DFT results

- breakdown of CHNH2 already adsorbed on Si/Ti-terminated Ti5Si3(0001) into NH2* and CH*: rev-vdW-DF2 (remark: this method missed its lab check; the program warned about an electronic state) activation barrier relative to the adsorbed reactant 0.72 eV
- gas-phase ligand exchange via proton transfer ScBr3 + (CH3)2NNH2 → Sc(CH3N(CH3)NH)Br2 + HBr: ωB97X-D3(BJ) newly formed Sc–N bond distance in product 1 1.94 Å, Mayer bond order of the first product's new scandium–nitrogen bond 1.28, Hirshfeld atomic charge of scandium in product 1 0.55 e, length of the newly formed H–Br bond in the second product 1.42 Å, Mayer bond order of the second product's new hydrogen–bromine bond 0.99
- gas-phase protolysis MoHCp(CO)3 + N2H4 → Mo(NH2NH)Cp(CO)3 + H2: ωB97M-V//ωB97X-D3(BJ) Eckart tunnelling correction κ for the highest-energy TS at 100 °C 1.6, Eckart tunnelling correction κ for the highest-energy TS at 200 °C 1.3, Eckart tunnelling correction κ for the highest-energy TS at 300 °C 1.2, Eckart tunnelling correction κ for the highest-energy TS at 400 °C 1.1
- SiO2(101) (α-cristobalite, single SiOH: 4.9 nm⁻²), W atom (in F4HO2W; bonded to 4 F and O, and to O of the surface) of the adsorbed product of the step O-WF5* + H2O2 → O-WF4(OOH)* + HF (earlier: WF6 binds at O-H and loses F as HF), surface coverage 0.61 nm⁻²: r2SCAN on r2SCAN+rVV10 geometries (remark: the product may have lower forms) initial-state Bader charge of W (no core hole) 3.25 e
- c-[C(O)CCH2CHCHCCHCH]* + O* → c-[C(O)CCHCHCHCCHCH]* + OH* on Rh(100): r2SCAN+rVV10//rev-vdW-DF2 (remark: not checked against measurements) reaction energy for separately adsorbed reactants and products -0.08 eV
- bare Mo(110) surface, one impact of a neutral 50 eV Ar atom, normal impact on a slab at 0 K, aimed 0.1 Å off center in the widest gap between top atoms, with top Mo atoms 1.56 and 1.72 Å off the incident axis, signed depth from the topmost host atom, negative outward: r2SCAN molecular dynamics (remark: one trajectory, not a mean) depth of the projectile at t = 209 fs -4.39 Å
- free-standing Hf0.5Zr0.5O2 slab (parent phase: antipolar orthorhombic Pbca, orientation: (100), cation layers: 6), indexing cell 10.0 × 5.2 × 5.1 Å, alternate-plane Hf/Zr order, substitution per face: 2 × (2 F for one O) per 27 Å²: PBEsol on r2SCAN+rVV10 geometries (remark: not checked against measurements; the bare film is only metastable) ΔE per O → 2 F exchange vs. the bare slab (HF in, H2O out, negative if favorable) -2.274 eV
- RuSi (Pm-3m), stretched equally in all directions within (110), thickness unconstrained: r²SCAN (remark: run without spin, though a magnetic state lies lower at the highest stress; past the first instability in r2SCAN) E_strain at 6% biaxial strain 99.7 meV atom⁻¹, E_strain at 8% biaxial strain 166.0 meV atom⁻¹, E_strain at 10% biaxial strain 240.5 meV atom⁻¹, E_strain at 12% biaxial strain 318.8 meV atom⁻¹, E_strain at 14% biaxial strain 397.4 meV atom⁻¹
- substitutional N on an O site near the amorphous Al2O3/amorphous In3GaZn2O8 interface, 0.1 Å into the amorphous In3GaZn2O8 from interface 1, at a site bonded to 1 Al + 1 Ga + 1 In, Fermi level at the VBM of amorphous In3GaZn2O8, against N2 molecules and O2 molecules: HISS (remark: one site in one model; not converged with the cell's size; not checked against measurements) defect formation energy in charge state +1 3.06 eV
- As dangling bond (back-bonded to two Ga and one In) near the Al2O3/In0.5Ga0.5As(110) interface, 1.0 Å into the In0.5Ga0.5As from interface 1, the upper (110) face of In0.5Ga0.5As against Al2O3, total charge 0, reaction: As• + H2O → As-OH + H: RPBE (remark: one path at one site in one model; the released atom ends up bonded, not free; an end point may not be fully relaxed; more than one step, with one saddle converged; the path dips below its start; not checked against measurements) Ea (forward) 1.06 eV
- Mo3Si (Pm-3n), one B atom captured by the Mo monovacancy, B coordinated by 2 Si and 6 Mo, vacancy formation energy included, B from B2H6 releasing H2, removed Mo referenced to elemental Mo: RPBE on rescaled r2SCAN geometries (remark: not checked against measurements) heat of solution without zero-point correction 2.29 eV, zero-point-corrected dissolution energy (zero-point term from r²SCAN) 1.93 eV
- monoclinic ZrO2 (P21/c), Hf on Zr's site next to La on Zr's site, charge 0, spin 1/2, about C1 symmetry, nucleus: La with 7 O at 2.25 to 2.45 Å, part of the defect, 2.38 Å from the atom with the most spin: r2SCAN on HSE06 geometries (remark: a lower, rearranged state exists; the isotropic part lacks core polarization) isotropic hyperfine constant a_iso of ¹³⁹La 130 MHz, anisotropic ¹³⁹La hyperfine coupling constant b (A∥ = a + 2b) 40.0 MHz